{"formula": "cubic MgMo2O4", "sg": "Fd-3m", "xc": "r2SCAN+DMFT at 600 K, paramagnetic", "DMFT band gap in the paramagnetic phase [eV]": 0.0}
{"formula": "orthorhombic Ba3FeSbO7", "sg": "Cmcm", "case": "double counting: following, bands: pbesol, kelvin: 600", "xc": "PBEsol+DMFT at 600 K, paramagnetic", "DMFT band gap in the paramagnetic phase [eV]": 3.07, "largest long-time local moment (z component, paramagnetic DMFT) [μ_B]": 4.71, "largest equal-time local moment along one axis in DMFT [μ_B]": 4.74}
{"formula": "monoclinic MnSn(PO4)2", "sg": "C2/m", "case": "double counting: following, bands: pbesol, kelvin: 600", "xc": "PBEsol+DMFT at 600 K, paramagnetic", "DMFT band gap in the paramagnetic phase [eV]": 3.46, "largest long-time local moment (z component, paramagnetic DMFT) [μ_B]": 4.87, "largest equal-time local moment along one axis in DMFT [μ_B]": 4.88}
{"formula": "monoclinic MgMnF5", "sg": "C2/c", "case": "double counting: following, bands: pbesol, kelvin: 600", "xc": "PBEsol+DMFT at 600 K, paramagnetic", "DMFT band gap in the paramagnetic phase [eV]": 2.86, "largest long-time local moment (z component, paramagnetic DMFT) [μ_B]": 3.91, "largest equal-time local moment along one axis in DMFT [μ_B]": 3.96}
{"formula": "MgNi4O8", "sg": "R-3m", "case": "double counting: following, bands: r2scan, kelvin: 600", "xc": "r2SCAN+DMFT at 600 K, paramagnetic", "DMFT band gap in the paramagnetic phase [eV]": 1.34, "largest long-time local moment (z component, paramagnetic DMFT) [μ_B]": 1.85, "largest equal-time local moment along one axis in DMFT [μ_B]": 1.90}
{"formula": "cubic Sc3VO6", "sg": "Ia-3", "case": "double counting: following, bands: r2scan, kelvin: 600", "xc": "r2SCAN+DMFT at 600 K, paramagnetic", "DMFT band gap in the paramagnetic phase [eV]": 1.6, "largest long-time local moment (z component, paramagnetic DMFT) [μ_B]": 1.95, "largest equal-time local moment along one axis in DMFT [μ_B]": 2.13}